Simulation summary

| Formula | Space group | Method | Result | lab value |
|---|---|---|---|---|
| NaZr8TaC8Bi2 | No. 156 | DFT-r2SCAN | computed E_gap 0.00 eV | - |
| ZnC2O4·2H2O | No. 15 | r2SCAN+rVV10 | hole self-trapping energy 0.86 eV; self-trapped hole level depth 3.08 eV | - |
| Ca5LaGe3 | No. 44 | DFT-r2SCAN | mean atomic volume 31.1 A^3/atom | - |
| Ta4CN3(20-23) surface | No. 187 | DFT-r2SCAN | surface energy per unit area 2.94 J m-2 | - |
| Cu16SiB15NSe31 | P1 | r2SCANh | computed E_gap 2.27 eV | - |
| KY4Ge5 | No. 51 | DFT-r2SCAN | ρ 4.71 g/cc; ΔE vs. competing phases 36 meV/atom; cohesive energy (E_coh) 4.48 eV/atom; total density of states (TDOS) at EF 0.52 per eV per atom | - |
| Rb2AlO(BO3) | No. 174 | DFT-r2SCAN | computed minimum direct energy gap 2.76 eV | - |
| Mn3Fe3Ga2(112) surface | No. 47 | DFT-r2SCAN | ΔE_H* (r2SCAN) -0.98 eV; adsorption energy of CO calculated with the r²SCAN functional -1.88 eV; difference in adsorption energy (H minus CO) at the r2SCAN level 0.90 eV | - |
| PbLu15W7ReO48 | No. 1 | r2SCANh | formation enthalpy -3.14 eV/atom | - |
| Pr3Nd2Pt2Bi | No. 42 | DFT-r2SCAN | K0 59 GPa | - |
| CaIn2S4 | No. 70 | DFT-HSE06 | computed minimum direct energy gap 3.24 eV | CaIn2S4 (Fd-3m): band gap 1.98 eV |
| MnPt3Se7 | P-3 | r2SCAN+rVV10 | largest local moment 4.24 μB; μ0M 0.00 T; energy change from FM to the most stable non-FM ordering -100 meV per magnetic atom | - |